Calculated properties

[rev-vdW-DF2 on r2SCAN+rVV10 geometries] amorphous organosilicate dielectric (SiCOH) containing one -CH3 group per silicon atom (simulated as Si22C22O33H66), reaction Si-O + CH3OH → Si-OCH3 + H-O of one molecule with one Si-O bond, at one Si–O–Si linkage of 132°, 1.63 Å breaking bond selected for a low-energy saddle point, target Si bonded to 3 O and 1 C, leaving O to 2 Si (remark: barely checked against measurements; the glass is a bond-switching model; probably about 0.2 eV too low, to judge by coupled cluster on molecules; the highest of 2 saddles): barrier height ΔE‡ relative to the infinitely separated molecule and glass = 0.94 eV, reaction barrier measured from the molecule's most stable state beside the bond = 1.40 eV
[PBE0-D3(BJ) on r2SCAN+rVV10 geometries] borophosphosilicate glass with three B and two P to 14 Si (modelled as Si28B6P4O75), reaction Si-O + HBr → Si-Br + H-O of one molecule with one Si-O bond, at one 1.6 Å bond picked for a low product, with the attacked Si bonded to 4 O, and the leaving O to 1 B and 1 Si at an angle of 140° to the bond (remark: barely checked against measurements; the glass is a bond-switching model; probably about 0.2 eV too low, to judge by coupled cluster on molecules): barrier height ΔE‡ relative to the infinitely separated molecule and glass = 1.52 eV, reaction barrier measured from the molecule's most stable state beside the bond = 1.82 eV
[r2SCAN+rVV10] silicon-rich amorphous SiN:H containing 13 at.% hydrogen (modeled as Si52N56H16), reaction Si-H + NH3 → Si-NH2 + H2 of one molecule with one Si-H bond, search over bonds of this kind, lowest result (remark: barely checked against measurements; the glass is a bond-switching model; probably about 0.2 eV too low, to judge by coupled cluster on molecules): barrier height ΔE‡ relative to the infinitely separated molecule and glass = 0.71 eV
[rev-vdW-DF2 on r2SCAN+rVV10 geometries] amorphous GeSe2, reaction Ge-Se + HCl → Ge-Cl + H-Se of one molecule with one Ge-Se bond, at one 2.5 Å bond picked for a low transition state, with the attacked Ge bonded to 3 Se, and the leaving Se to 2 Ge at an angle of 93° to the bond (remark: barely checked against measurements; a learned potential made the glass; probably about 0.2 eV too low, to judge by coupled cluster on molecules): barrier height ΔE‡ relative to the infinitely separated molecule and glass = 0.14 eV, reaction barrier measured from the molecule's most stable state beside the bond = 0.57 eV
[r2SCAN+rVV10] Si3N4(0001) (beta phase) with surface concentrations of 6.0 × 10¹⁴ F/cm² and 6.0 × 10¹⁴ NH/cm², etch step (*N)2SiF2 + Cl(g) → (*N)SiClF2 + *N• (Cl• breaking the Si-N back bond, from the Si side; once the site has reacted with 1 HF; the site also has a dative bond to *NH2), periodic surface cell, 1.50 nm² in area (remark: this method missed its lab check on barriers; any barrier to the etchant's arrival is left out; semilocal DFT tends to lower or remove radicals' barriers; the saddle covers only a later part of the step; the saddle may be that of another motion; without the halogen atom's spin-orbit coupling): ΔE_TS (relative to the separated reactants) = -0.23 eV
[rev-vdW-DF2 on r2SCAN+rVV10 geometries] methylated silica glass (SiCOH) with three Si atoms per methyl group (simulation cell Si30C10O55H30), reaction Si-O + CH3OH → Si-OCH3 + H-O of one molecule with one Si-O bond, representative scissile bond of 1.62 Å, attacked Si center 4-fold coordinated by O, departing O 2-fold by Si with a bond angle of 136° (remark: barely checked against measurements; the glass is a bond-switching model; probably about 0.2 eV too low, to judge by coupled cluster on molecules; the highest of 2 saddles): barrier height ΔE‡ relative to the infinitely separated molecule and glass = 1.44 eV, reaction barrier measured from the molecule's most stable state beside the bond = 1.37 eV
[r2SCAN+rVV10] hydrogenated amorphous silicon (a-Si:H) containing 10% hydrogen (H12Si108 supercell), reaction Si-Si + HCl → Si-Cl + H-Si of one molecule with one Si-Si bond, site-averaged over 2 representative bonds (remark: barely checked against measurements; a learned potential made the glass; some cells of the glass have a lower form; probably about 0.2 eV too low, to judge by coupled cluster on molecules; many such bonds gave no path; the molecule may have easier ways to react; at some sites the attacked bond doesn't fully break): barrier height ΔE‡ relative to the infinitely separated molecule and glass = 0.80 eV
[r2SCAN on r2SCAN+rVV10 geometries] fluorosilicate glass (SiOF) with 7% F (modelled as Si36F8O68), reaction Si-O + HBr → Si-Br + H-O of one molecule with one Si-O bond, at one 1.62 Å bond picked as typical, with the attacked Si bonded to 4 O, and the leaving O to 2 Si at an angle of 142° to the bond (remark: barely checked against measurements; the glass is a bond-switching model; probably about 0.2 eV too low, to judge by coupled cluster on molecules; the highest of 2 saddles): barrier height ΔE‡ relative to the infinitely separated molecule and glass = 2.08 eV, reaction barrier measured from the molecule's most stable state beside the bond = 2.23 eV